Computed values

crystal; space group; functional; formation energy per atom [eV/atom]
PbSb2Nb2O9; I4/mmm; MACE-MPA-0+D3(BJ) (machine-learned potential); -2.04